Relaxed structures from a DFT study of interstitial H in amorphous In-Sn-Zn oxide (In:Sn:Zn = 1:1:1)

They can include metastable forms and reference structures, such as a clean host or a free molecule. Learned potentials proposed many of the starting structures, and made any amorphous part.

A periodic cell (HIn20O90Sn20Zn20, charge +1), relaxed in r2SCAN:
151
Lattice="12.3963 0 0 0 12.3963 0 0 0 12.3963" pbc="T T T"
O 11.416 1.179 0.026
O 2.806 4.768 0.027
Sn 8.933 8.127 0.03
O 7.341 1.3 0.109
Sn 5.566 8.769 0.223
O 1.698 2.354 0.405
O 9.116 6.222 0.498
O 7.633 9.578 0.536
O 0.539 7.379 0.555
O 6.577 4.309 0.651
O 11.841 5.028 0.733
O 5.212 10.636 0.666
O 4.372 1.824 0.78
Zn 9.964 4.433 0.872
In 7.87 11.639 0.994
O 12.112 10.183 1.121
Zn 6.163 2.516 1.203
Sn 1.197 4.198 1.277
O 3.032 11.848 1.281
In 2.503 7.666 1.397
O 9.645 2.459 1.507
Zn 1.388 10.913 1.64
In 7.395 5.795 1.697
O 9.946 11.871 1.723
O 4.607 7.844 1.798
O 9.972 8.317 1.921
Zn 11.63 6.882 1.971
H 3.829 3.615 2.116
In 2.736 1.325 2.205
In 11.319 1.363 2.192
O 1.909 5.832 2.328
O 0.87 0.25 2.59
O 0.21 3.054 2.595
O 2.988 3.442 2.572
O 2.225 9.366 2.606
In 4.57 11.108 2.619
O 6.55 12.017 2.561
In 10.654 10.18 2.719
O 8.904 4.8 2.882
O 7.037 7.457 2.855
Zn 8.468 2.94 3.02
O 6.43 2.737 3.173
O 4.973 5.402 3.508
Zn 8.701 8.174 3.522
O 4.227 0.594 3.707
Sn 5.2 7.474 3.672
O 11.579 6.546 3.798
Sn 2.95 5.14 3.923
O 8.972 10.041 4.013
Sn 6.486 0.877 4.096
O 4.753 9.6 4.082
O 8.487 1.405 4.204
O 11.235 0.974 4.268
O 3.207 7.223 4.29
O 11.882 10.582 4.307
Zn 0.251 3.232 4.499
In 10.031 5.484 4.592
Sn 2.561 9.144 4.609
Sn 0.588 12.308 4.574
In 5.728 3.956 4.975
O 1.287 4.847 4.997
O 2.255 11.1 4.956
O 1.447 1.696 5.141
O 10.657 3.543 5.128
O 8.842 7.102 5.121
O 3.658 3.713 5.252
O 0.813 8.502 5.416
Zn 3.521 1.572 5.462
Zn 0.422 6.581 5.456
O 6.872 11.768 5.531
O 5.56 7.336 5.626
Sn 9.871 1.606 5.685
O 5.619 1.866 5.651
Sn 8.702 10.551 5.895
O 7.183 4.989 6.031
In 5.491 10.171 6.118
Sn 12.044 9.912 6.25
O 7.333 9.207 6.395
Sn 7.38 7.092 6.484
O 3.6 9.284 6.506
O 0.165 11.86 6.512
O 11.387 5.865 6.651
O 9.43 12.218 6.688
Zn 2.506 4.592 6.797
O 10.214 9.536 6.842
O 8.275 2.217 6.876
Zn 11.602 3.832 6.982
O 1.984 6.57 7.086
Zn 2.551 10.949 7.059
O 2.885 0.539 7.158
O 11.215 1.849 7.159
In 6.588 0.972 7.323
In 0.868 1.387 7.323
In 4.076 7.178 7.298
O 4.377 5.043 7.504
O 1.103 3.515 7.633
In 8.219 4.118 7.637
O 0.937 9.782 7.846
O 5.438 11.486 7.841
O 8.581 6.396 7.96
O 6.126 7.493 8.101
O 10.168 4.166 8.304
O 5.102 2.104 8.406
Sn 10.497 6.191 8.433
In 1.198 7.754 8.695
In 9.611 0.146 8.817
O 11.319 7.997 8.764
O 8.505 10.506 8.867
In 3.855 0.464 9.035
Sn 5.079 4.039 9.088
O 7.493 0.549 9.214
O 0.672 0.579 9.229
O 3.308 7.75 9.187
O 7.088 4.229 9.321
O 2.86 10.967 9.332
Zn 1.277 4.228 9.422
Sn 9.962 9.305 9.446
O 11.1 11.001 9.528
In 6.58 10.937 9.558
Sn 0.8 10.975 9.595
O 3.197 4.062 9.928
Sn 6.601 7.339 10.011
O 10.112 1.661 10.075
O 1.231 6.099 10.106
Zn 10.629 3.626 10.155
O 10.803 5.689 10.32
O 5.267 5.846 10.298
O 8.53 7.981 10.296
Zn 3.41 9.345 10.267
O 1.08 9.149 10.446
O 5.719 9.182 10.485
O 0.157 3.224 10.612
O 5.233 12.227 10.613
O 2.821 1.304 10.744
Zn 6.462 1.388 10.664
In 3.255 6.24 10.788
O 5.418 3.02 10.942
Sn 0.708 1.387 11.15
Zn 7.254 4.186 11.271
Zn 12.236 6.055 11.488
O 10.453 9.208 11.5
O 0.672 11.746 11.517
O 9.143 3.638 11.573
O 9.077 11.997 11.603
Sn 3.513 2.965 11.693
O 3.569 8.135 11.909
Sn 9.349 1.655 11.962
Zn 0.03 8.93 12.012
O 6.767 7.229 12.133
In 11.003 11.406 12.149
Zn 4.201 12.229 12.199

A periodic cell (HIn20O90Sn20Zn20, charge +1), relaxed in HSE06:
151
Lattice="12.3963 0 0 0 12.3963 0 0 0 12.3963" pbc="T T T"
O 11.426 1.183 0.025
O 2.801 4.749 0.02
O 7.358 1.297 0.092
Sn 8.919 8.142 0.052
Sn 5.55 8.764 0.228
O 1.698 2.351 0.398
O 9.115 6.246 0.507
O 0.548 7.387 0.558
O 7.634 9.589 0.553
O 6.605 4.31 0.654
O 11.866 5.021 0.725
O 5.201 10.615 0.684
O 4.368 1.826 0.768
Zn 9.977 4.435 0.856
In 7.904 11.64 1.01
O 12.122 10.202 1.128
Zn 6.167 2.516 1.191
Sn 1.209 4.187 1.276
O 3.047 11.839 1.307
In 2.507 7.653 1.408
O 9.658 2.443 1.499
In 7.411 5.793 1.697
Zn 1.4 10.902 1.709
O 9.96 11.871 1.739
O 4.604 7.848 1.806
O 9.969 8.333 1.931
Zn 11.634 6.89 1.969
H 3.814 3.607 2.111
In 2.751 1.318 2.195
In 11.334 1.371 2.192
O 1.936 5.812 2.318
O 6.567 12.043 2.549
O 0.886 0.267 2.606
O 0.208 3.062 2.587
O 2.986 3.428 2.578
O 2.207 9.329 2.623
In 4.604 11.123 2.631
In 10.657 10.182 2.724
O 8.912 4.795 2.868
O 7.026 7.435 2.86
Zn 8.485 2.93 3.011
O 6.445 2.729 3.174
O 4.968 5.405 3.517
Zn 8.682 8.184 3.531
O 4.241 0.597 3.699
Sn 5.195 7.469 3.674
O 11.576 6.533 3.794
Sn 2.959 5.139 3.922
O 8.971 10.051 4.006
Sn 6.505 0.879 4.1
O 4.754 9.605 4.073
O 8.494 1.41 4.219
O 11.237 0.988 4.268
O 3.213 7.224 4.287
O 11.89 10.602 4.294
Zn 0.253 3.235 4.492
In 10.029 5.481 4.57
Sn 2.569 9.142 4.613
Sn 0.587 12.323 4.58
In 5.733 3.948 4.956
O 1.303 4.854 4.991
O 2.239 11.09 4.952
O 1.447 1.696 5.148
O 10.647 3.558 5.125
O 8.818 7.069 5.11
O 3.674 3.73 5.251
O 0.816 8.516 5.404
Zn 3.524 1.574 5.461
Zn 0.417 6.588 5.453
O 6.873 11.761 5.51
O 5.631 1.864 5.643
O 5.565 7.355 5.627
Sn 9.872 1.61 5.696
Sn 8.71 10.561 5.88
O 7.142 4.99 6.05
In 5.507 10.162 6.104
Sn 12.054 9.925 6.229
O 7.349 9.214 6.385
Sn 7.375 7.093 6.485
O 3.615 9.292 6.491
O 0.173 11.861 6.505
O 11.401 5.876 6.677
O 9.405 12.224 6.708
Zn 2.5 4.61 6.798
O 10.227 9.554 6.775
O 8.266 2.223 6.869
Zn 11.595 3.846 6.984
O 11.236 1.867 7.122
O 1.996 6.597 7.088
Zn 2.55 10.951 7.053
O 2.881 0.547 7.165
In 6.582 0.98 7.324
In 0.869 1.396 7.323
In 4.084 7.184 7.313
O 4.358 5.056 7.541
O 1.106 3.519 7.635
In 8.2 4.119 7.63
O 0.917 9.776 7.841
O 5.442 11.481 7.817
O 8.575 6.394 7.947
O 6.135 7.507 8.108
O 10.14 4.174 8.288
O 5.097 2.099 8.415
Sn 10.481 6.193 8.427
In 1.196 7.754 8.692
In 9.572 0.094 8.848
O 11.277 8.002 8.77
O 8.5 10.479 8.919
In 3.838 0.467 9.036
Sn 5.077 4.034 9.094
O 7.47 0.52 9.204
O 0.66 0.575 9.218
O 3.304 7.755 9.191
O 7.075 4.198 9.312
O 2.833 10.976 9.325
Zn 1.285 4.222 9.43
Sn 9.953 9.291 9.506
In 6.55 10.929 9.533
O 11.088 10.98 9.524
Sn 0.777 10.978 9.574
O 3.209 4.07 9.939
Sn 6.59 7.365 10.021
O 10.072 1.636 10.067
Zn 10.621 3.605 10.125
O 1.252 6.107 10.103
O 10.835 5.672 10.287
O 5.281 5.859 10.293
O 8.522 7.967 10.324
Zn 3.344 9.341 10.281
O 1.07 9.16 10.435
O 5.726 9.191 10.496
O 0.15 3.198 10.589
O 5.209 12.216 10.601
O 2.802 1.327 10.724
Zn 6.446 1.373 10.662
In 3.269 6.236 10.779
O 5.407 3.018 10.945
Sn 0.709 1.381 11.137
Zn 7.265 4.178 11.266
Zn 12.25 6.043 11.478
O 10.444 9.204 11.529
O 0.653 11.751 11.488
O 9.159 3.627 11.571
O 9.106 11.998 11.634
Sn 3.507 2.96 11.688
O 3.567 8.12 11.918
Sn 9.361 1.652 11.963
Zn 0.04 8.945 12.025
O 6.754 7.25 12.14
In 11.022 11.422 12.177
Zn 4.218 12.211 12.217

A periodic cell (HIn20O90Sn20Zn20, charge +1), relaxed in r2SCAN:
151
Lattice="12.3963 0 0 0 12.3963 0 0 0 12.3963" pbc="T T T"
O 11.447 1.183 0.007
O 2.843 4.75 0.032
Sn 8.962 8.231 0.004
O 7.318 1.345 0.112
O 12.016 4.591 0.243
Sn 5.605 8.744 0.232
O 1.7 2.318 0.388
O 7.614 9.657 0.462
O 9.498 6.39 0.646
O 0.346 7.359 0.598
O 6.657 4.382 0.704
O 5.17 10.598 0.687
O 4.419 1.791 0.782
Zn 10.135 4.398 0.921
In 7.831 11.702 0.979
Zn 6.132 2.615 1.227
O 12.087 10.227 1.193
O 3.049 11.888 1.336
Sn 1.237 4.15 1.353
In 2.465 7.655 1.411
O 9.637 2.433 1.5
In 7.593 5.864 1.662
Zn 1.385 10.962 1.677
O 9.911 11.951 1.747
O 4.625 7.82 1.78
Zn 11.302 7.139 1.972
O 9.837 8.556 1.973
In 11.333 1.381 2.196
In 2.865 1.379 2.268
O 1.885 5.858 2.3
O 0.904 0.329 2.616
O 12.281 3.238 2.582
O 2.237 9.379 2.586
In 4.568 11.074 2.644
O 6.569 11.963 2.612
O 2.657 3.384 2.655
O 9.023 4.771 2.835
In 10.597 10.333 2.827
O 7.06 7.45 2.881
Zn 8.455 2.937 2.988
O 6.448 2.708 3.186
O 4.982 5.35 3.485
Zn 8.621 8.293 3.644
O 11.571 6.541 3.72
Sn 5.195 7.41 3.657
O 4.296 0.569 3.783
Sn 2.98 5.023 3.816
Sn 6.503 0.85 4.133
O 4.76 9.56 4.096
O 8.489 1.439 4.231
O 3.198 7.194 4.228
O 9.037 10.084 4.218
O 11.251 0.914 4.273
O 11.97 10.569 4.318
Zn 0.337 3.233 4.433
In 10.08 5.46 4.591
Sn 2.586 9.11 4.593
Sn 0.644 12.308 4.585
In 5.736 3.934 4.942
O 2.308 11.084 4.942
O 1.331 4.853 4.985
O 8.838 7.043 5.12
O 1.434 1.707 5.197
O 10.687 3.506 5.195
O 3.68 3.661 5.255
Zn 0.451 6.573 5.371
O 0.837 8.481 5.418
Zn 3.562 1.583 5.511
O 5.518 7.171 5.617
O 6.884 11.771 5.63
Sn 9.91 1.57 5.656
O 5.692 1.877 5.701
O 7.219 4.916 6.01
In 5.463 10.176 6.122
Sn 8.671 10.476 6.133
O 7.25 9.1 6.217
Sn 12.068 9.895 6.247
Sn 7.35 7.021 6.46
O 3.595 9.255 6.514
O 0.253 11.832 6.537
O 11.399 5.888 6.592
O 9.561 12.157 6.64
Zn 2.518 4.582 6.744
O 10.273 9.444 6.914
O 8.391 2.094 7.011
Zn 11.628 3.823 6.968
Zn 2.545 10.937 7.05
O 2 6.537 7.112
O 2.908 0.538 7.187
O 11.184 1.758 7.255
In 4.08 7.146 7.314
In 6.62 0.91 7.356
In 0.892 1.378 7.353
O 4.388 4.998 7.532
O 1.092 3.511 7.639
In 8.216 4.058 7.612
O 0.936 9.743 7.858
O 5.42 11.442 7.886
O 8.552 6.395 7.978
O 6.127 7.476 8.093
O 10.168 4.189 8.227
Sn 10.493 6.225 8.36
O 5.169 2.033 8.489
O 8.372 10.284 8.549
In 9.795 0.459 8.636
In 1.213 7.722 8.709
O 11.346 7.981 8.822
In 3.889 0.395 9.063
Sn 5.1 3.997 9.102
O 7.602 0.457 9.219
O 3.327 7.725 9.216
O 0.655 0.59 9.277
O 7.114 4.16 9.315
Sn 9.963 9.361 9.323
Zn 1.335 4.296 9.375
O 2.821 10.948 9.352
O 11.045 11.082 9.401
In 6.634 10.895 9.564
Sn 0.754 10.951 9.577
O 3.221 4.032 9.939
Sn 6.674 7.328 9.987
O 10.078 1.807 10.111
Zn 10.43 3.739 10.125
O 1.261 6.095 10.139
O 10.853 5.67 10.233
O 5.353 5.835 10.346
O 8.585 8.014 10.283
Zn 3.321 9.318 10.312
O 1.062 9.135 10.467
O 5.774 9.124 10.522
Zn 6.491 1.369 10.624
O 0.193 3.172 10.563
O 5.288 12.185 10.636
O 2.868 1.271 10.768
In 3.305 6.209 10.822
O 5.445 3.024 10.978
Sn 0.788 1.29 11.217
Zn 7.203 4.199 11.291
H 0.004 3.688 11.419
O 10.461 9.319 11.446
Zn 12.197 6.175 11.479
O 0.647 11.663 11.52
O 9.115 3.718 11.646
O 9.073 12.049 11.619
Sn 3.535 2.958 11.741
O 3.544 8.111 11.929
Sn 9.325 1.698 11.982
Zn 0.028 8.986 12.063
O 6.937 7.228 12.188
In 10.966 11.421 12.201
Zn 4.253 12.235 12.242

A periodic cell (HIn20O90Sn20Zn20, charge +1), relaxed in HSE06:
151
Lattice="12.3963 0 0 0 12.3963 0 0 0 12.3963" pbc="T T T"
O 2.836 4.741 0.024
Sn 8.918 8.169 0.046
O 7.361 1.308 0.104
Sn 5.574 8.747 0.248
O 12.032 4.591 0.26
O 1.705 2.316 0.373
O 7.629 9.623 0.525
O 9.312 6.306 0.584
O 0.395 7.346 0.593
O 6.666 4.337 0.675
O 5.175 10.594 0.693
O 4.413 1.786 0.764
Zn 10.11 4.412 0.842
In 7.879 11.677 0.982
Zn 6.145 2.577 1.228
O 12.106 10.217 1.177
Sn 1.258 4.136 1.351
In 2.495 7.634 1.419
O 3.062 11.877 1.373
O 9.662 2.437 1.469
In 7.53 5.8 1.7
Zn 1.401 10.945 1.733
O 9.937 11.925 1.723
O 4.617 7.839 1.805
O 9.908 8.461 1.972
Zn 11.504 7.199 2.059
In 11.341 1.389 2.198
In 2.862 1.375 2.267
O 1.912 5.843 2.303
O 0.892 0.323 2.619
O 12.331 3.212 2.575
O 2.695 3.384 2.635
O 2.182 9.32 2.601
In 4.621 11.115 2.649
O 6.59 12.015 2.573
In 10.613 10.296 2.778
O 8.992 4.776 2.864
O 7.04 7.42 2.869
Zn 8.519 2.918 3.008
O 6.488 2.718 3.189
O 4.99 5.378 3.523
Zn 8.643 8.236 3.583
Sn 5.192 7.429 3.671
O 4.311 0.585 3.755
Sn 2.993 5.009 3.818
O 11.598 6.549 3.781
Sn 6.533 0.865 4.12
O 4.761 9.593 4.079
O 8.965 10.087 4.073
O 8.52 1.401 4.23
O 11.231 0.945 4.28
O 3.218 7.205 4.257
O 11.903 10.599 4.319
Zn 0.321 3.232 4.442
In 10.073 5.48 4.578
Sn 2.591 9.12 4.591
Sn 0.605 12.325 4.584
In 5.757 3.925 4.935
O 2.261 11.081 4.915
O 1.357 4.848 4.983
O 10.655 3.546 5.15
O 8.835 7.066 5.115
O 1.445 1.695 5.178
O 3.708 3.675 5.248
Zn 0.485 6.578 5.425
O 0.837 8.514 5.407
Zn 3.554 1.585 5.491
O 5.569 7.36 5.629
O 6.887 11.757 5.557
Sn 9.896 1.607 5.71
O 5.68 1.864 5.668
O 7.146 4.997 6.027
Sn 8.712 10.564 5.953
In 5.505 10.148 6.114
Sn 12.071 9.908 6.242
O 7.351 9.204 6.407
Sn 7.378 7.09 6.48
O 3.611 9.289 6.495
O 0.239 11.834 6.525
O 11.425 5.884 6.627
Zn 2.521 4.595 6.747
O 9.443 12.221 6.74
O 10.247 9.546 6.821
O 8.288 2.198 6.892
Zn 11.624 3.834 6.949
Zn 2.537 10.953 7.013
O 2.006 6.583 7.102
O 2.893 0.534 7.184
O 11.258 1.848 7.151
In 6.6 0.96 7.341
In 0.884 1.383 7.348
In 4.09 7.169 7.315
O 1.117 3.517 7.647
In 8.175 4.112 7.592
O 4.361 5.038 7.55
O 5.446 11.456 7.846
O 0.931 9.752 7.859
O 8.576 6.412 7.95
O 6.138 7.486 8.113
O 10.124 4.187 8.195
O 5.109 2.069 8.439
Sn 10.494 6.202 8.362
In 1.224 7.739 8.705
O 11.299 7.987 8.784
In 9.581 0.103 8.869
O 8.508 10.467 8.91
In 3.866 0.421 9.049
Sn 5.079 4.008 9.095
O 7.479 0.502 9.223
O 3.331 7.729 9.21
O 0.677 0.572 9.271
O 7.08 4.184 9.295
Zn 1.331 4.284 9.385
O 2.838 10.953 9.363
Sn 9.974 9.29 9.49
O 11.103 10.985 9.525
Sn 0.791 10.946 9.584
In 6.564 10.908 9.556
Zn 10.438 3.633 10.032
O 3.219 4.042 9.95
Sn 6.62 7.345 10.019
O 10.049 1.681 10.058
O 1.275 6.106 10.12
O 10.893 5.614 10.199
O 5.322 5.842 10.33
O 8.548 7.959 10.322
Zn 3.355 9.314 10.303
O 1.065 9.126 10.458
O 5.745 9.152 10.523
O 0.162 3.153 10.567
O 5.233 12.186 10.628
O 2.856 1.303 10.747
Zn 6.445 1.36 10.678
In 3.298 6.207 10.813
O 5.429 3.023 10.96
Sn 0.799 1.282 11.202
Zn 7.233 4.175 11.265
H 12.38 3.664 11.418
Zn 12.223 6.134 11.464
O 10.448 9.226 11.529
O 0.684 11.67 11.521
O 9.144 3.654 11.572
O 9.118 12.017 11.608
Sn 3.536 2.961 11.736
O 3.552 8.092 11.941
Sn 9.359 1.667 11.962
Zn 0.051 8.97 12.063
O 6.843 7.247 12.174
In 11.014 11.416 12.191
Zn 4.23 12.225 12.252
O 11.459 1.169 12.392

A periodic cell (HIn20O90Sn20Zn20, charge -1), relaxed in r2SCAN:
151
Lattice="12.3963 0 0 0 12.3963 0 0 0 12.3963" pbc="T T T"
O 11.378 1.131 0.033
Sn 9.038 8.178 0.03
O 7.297 1.327 0.118
Sn 5.622 9.012 0.177
O 1.639 2.091 0.43
O 9.055 6.247 0.37
O 0.639 7.398 0.472
O 7.688 9.577 0.46
O 6.585 4.314 0.62
O 4.385 1.693 0.746
O 11.918 4.99 0.724
O 5.624 10.947 0.755
Zn 9.995 4.503 0.897
In 7.779 11.653 1
Zn 6.075 2.568 1.205
In 2.661 7.788 1.204
O 12.119 10.201 1.152
Sn 1.203 3.965 1.291
O 3.144 11.738 1.415
O 9.603 2.392 1.516
In 7.346 5.893 1.568
Zn 1.439 10.853 1.712
O 4.722 8.089 1.818
O 9.92 11.853 1.771
O 9.846 8.408 1.934
Zn 12.267 6.593 2.092
In 2.833 1.291 2.24
In 11.272 1.283 2.204
O 1.877 5.825 2.207
O 0.915 0.224 2.607
O 12.304 3.088 2.585
O 2.662 3.324 2.624
O 2.122 9.238 2.632
In 4.735 11.121 2.704
O 8.938 4.825 2.755
In 10.639 10.163 2.761
O 6.741 11.935 2.809
Zn 8.419 2.979 2.933
O 7.067 7.382 2.948
O 6.431 2.727 3.163
O 4.987 5.369 3.389
Zn 8.697 8.191 3.585
Sn 2.971 5.012 3.731
Sn 5.202 7.438 3.666
O 4.343 0.596 3.79
O 11.645 6.514 3.825
O 4.778 9.584 4.136
Sn 6.553 0.915 4.186
O 3.233 7.16 4.234
O 9.082 9.998 4.194
O 11.265 0.886 4.284
O 8.508 1.549 4.261
O 11.961 10.527 4.295
Zn 0.363 3.207 4.427
In 10.053 5.426 4.474
Sn 2.582 9.062 4.594
Sn 0.649 12.256 4.571
In 5.747 4.005 4.936
O 2.319 11.036 4.947
O 1.363 4.828 4.962
O 1.448 1.668 5.146
O 8.905 7.016 5.137
O 10.705 3.537 5.197
O 3.706 3.674 5.188
O 0.843 8.435 5.421
Zn 3.579 1.603 5.475
Zn 0.484 6.52 5.49
O 5.556 7.092 5.615
Sn 9.943 1.577 5.652
O 5.739 1.939 5.721
O 6.933 11.793 5.683
O 7.286 4.881 6.008
In 5.476 10.177 6.141
Sn 8.689 10.457 6.09
O 7.256 9.078 6.176
Sn 12.05 9.846 6.215
Sn 7.396 6.997 6.463
O 3.618 9.206 6.524
O 0.269 11.784 6.521
O 9.614 12.133 6.599
Zn 2.573 4.574 6.723
O 11.517 5.864 6.765
O 10.261 9.397 6.886
Zn 11.658 3.837 6.991
Zn 2.536 10.906 7.04
O 2.929 0.555 7.114
O 8.454 2.059 7.061
O 2.079 6.533 7.123
O 11.223 1.77 7.218
In 0.922 1.362 7.307
In 6.636 0.927 7.369
In 4.134 7.136 7.366
O 4.455 4.969 7.474
O 1.154 3.479 7.582
In 8.303 4.045 7.637
O 0.88 9.671 7.829
O 5.405 11.455 7.859
O 8.602 6.315 7.965
O 6.175 7.48 8.102
O 10.239 4.133 8.338
O 5.139 2.012 8.435
Sn 10.526 6.168 8.486
O 8.367 10.276 8.486
In 9.813 0.453 8.597
In 1.223 7.696 8.712
O 11.318 7.963 8.863
In 3.861 0.389 9.01
Sn 5.133 3.956 9.067
O 7.594 0.451 9.232
O 0.57 0.557 9.192
O 2.749 10.961 9.166
O 7.15 3.99 9.307
O 3.349 7.722 9.317
Sn 9.918 9.326 9.313
Zn 1.302 4.137 9.395
O 10.991 11.045 9.357
Sn 0.69 10.94 9.51
In 6.645 10.919 9.512
O 3.239 3.994 9.866
O 1.245 6.011 10.047
Sn 6.613 7.356 10.046
O 10.122 1.712 10.13
Zn 10.663 3.651 10.239
O 5.363 5.76 10.212
O 8.555 8.003 10.296
Zn 3.263 9.417 10.299
O 10.835 5.667 10.375
O 1.06 9.139 10.412
O 5.834 9.222 10.446
O 0.188 3.169 10.612
O 5.215 12.171 10.589
O 2.757 1.242 10.653
Zn 6.467 1.322 10.658
In 3.278 6.041 10.754
O 5.401 2.954 10.948
Sn 0.658 1.31 11.146
Zn 7.271 4.147 11.253
O 10.482 9.287 11.433
O 0.57 11.669 11.437
Zn 12.319 6.039 11.5
O 9.161 3.65 11.631
O 9.026 12 11.65
Sn 3.493 2.809 11.668
Sn 9.313 1.65 11.992
Zn 0.04 8.97 12.028
O 6.607 7.275 12.137
O 3.618 9.234 12.148
In 10.939 11.381 12.201
O 2.656 4.483 12.336
H 3.611 6.756 12.339
Zn 4.272 12.121 12.257

A periodic cell (HIn20O90Sn20Zn20, charge -1), relaxed in HSE06:
151
Lattice="12.3963 0 0 0 12.3963 0 0 0 12.3963" pbc="T T T"
O 11.386 1.129 0.031
Sn 9.032 8.194 0.043
O 7.308 1.323 0.094
Sn 5.614 9.008 0.179
O 1.637 2.079 0.426
O 9.046 6.273 0.377
O 0.657 7.402 0.479
O 7.679 9.575 0.469
O 6.599 4.311 0.62
O 4.376 1.697 0.731
O 11.941 4.979 0.732
O 5.624 10.931 0.766
Zn 9.999 4.517 0.874
In 7.788 11.647 0.998
Zn 6.076 2.562 1.192
In 2.672 7.781 1.208
O 12.127 10.208 1.158
Sn 1.216 3.943 1.294
O 3.155 11.739 1.428
O 9.609 2.36 1.511
In 7.34 5.9 1.547
O 4.723 8.07 1.815
Zn 1.447 10.846 1.759
O 9.933 11.849 1.781
O 9.834 8.428 1.934
Zn 12.304 6.562 2.101
In 2.836 1.285 2.232
In 11.277 1.281 2.207
O 1.894 5.803 2.21
O 0.921 0.227 2.628
O 12.315 3.076 2.581
O 2.659 3.309 2.633
O 2.135 9.222 2.64
O 8.934 4.81 2.721
In 4.748 11.138 2.708
In 10.636 10.162 2.763
O 6.737 11.975 2.781
Zn 8.419 2.959 2.91
O 7.051 7.356 2.944
O 6.434 2.719 3.162
O 4.974 5.367 3.419
Zn 8.675 8.194 3.579
Sn 2.974 4.999 3.736
Sn 5.194 7.431 3.664
O 4.341 0.598 3.782
O 11.636 6.488 3.827
O 4.784 9.596 4.121
Sn 6.563 0.917 4.187
O 3.239 7.168 4.23
O 9.059 10.006 4.172
O 11.259 0.912 4.293
O 8.507 1.557 4.272
O 11.943 10.545 4.294
Zn 0.369 3.205 4.426
In 10.029 5.414 4.416
Sn 2.592 9.062 4.598
Sn 0.632 12.265 4.582
In 5.745 3.987 4.932
O 1.373 4.832 4.958
O 2.285 11.023 4.955
O 8.886 6.985 5.114
O 1.435 1.66 5.162
O 10.69 3.567 5.215
O 3.71 3.676 5.193
O 0.846 8.445 5.404
Zn 3.57 1.598 5.473
Zn 0.47 6.522 5.49
O 5.569 7.147 5.614
Sn 9.933 1.597 5.664
O 5.74 1.929 5.712
O 6.928 11.79 5.66
O 7.241 4.893 6.027
In 5.5 10.165 6.122
Sn 8.71 10.465 6.062
O 7.286 9.092 6.208
Sn 12.067 9.851 6.204
Sn 7.4 7.003 6.46
O 3.639 9.22 6.507
O 0.252 11.787 6.519
O 9.564 12.158 6.61
Zn 2.566 4.588 6.73
O 10.276 9.426 6.833
O 11.613 5.882 6.876
O 8.429 2.092 7.037
Zn 11.651 3.853 7.012
Zn 2.547 10.906 7.041
O 2.919 0.559 7.125
O 2.113 6.56 7.121
O 11.211 1.77 7.218
In 0.91 1.362 7.314
In 6.638 0.931 7.359
In 4.152 7.14 7.376
O 4.447 4.976 7.497
O 1.157 3.469 7.587
In 8.288 4.062 7.634
O 0.875 9.666 7.825
O 5.41 11.452 7.835
O 8.62 6.321 7.935
O 6.189 7.474 8.108
O 10.212 4.149 8.338
O 5.149 2.011 8.444
Sn 10.521 6.176 8.509
O 8.383 10.266 8.531
In 9.807 0.425 8.606
In 1.226 7.691 8.699
O 11.275 7.982 8.872
In 3.856 0.393 9.007
Sn 5.133 3.959 9.072
O 7.588 0.436 9.208
O 0.567 0.548 9.19
O 2.734 10.971 9.17
O 7.139 4 9.301
O 3.348 7.728 9.314
O 10.989 11.034 9.347
Zn 1.312 4.13 9.403
Sn 9.907 9.328 9.368
Sn 0.678 10.938 9.496
In 6.632 10.915 9.482
O 3.252 4.007 9.877
O 1.262 6.018 10.039
O 10.088 1.694 10.127
Sn 6.604 7.373 10.054
Zn 10.659 3.633 10.222
O 5.365 5.777 10.202
O 8.546 7.989 10.322
Zn 3.229 9.416 10.303
O 10.858 5.657 10.376
O 1.044 9.143 10.397
O 5.853 9.233 10.453
O 2.749 1.265 10.636
Zn 6.459 1.314 10.638
O 0.184 3.143 10.595
O 5.206 12.164 10.574
In 3.288 6.05 10.743
O 5.395 2.955 10.945
Sn 0.663 1.301 11.141
Zn 7.283 4.133 11.251
O 0.555 11.669 11.417
Zn 12.346 6.026 11.503
O 10.471 9.294 11.453
O 9.174 3.635 11.636
Sn 3.492 2.81 11.657
O 9.046 11.997 11.68
Sn 9.323 1.64 11.997
Zn 0.051 8.976 12.037
O 6.584 7.282 12.136
O 3.623 9.206 12.145
In 10.954 11.39 12.226
O 2.644 4.46 12.333
H 3.605 6.725 12.342
Zn 4.295 12.125 12.268
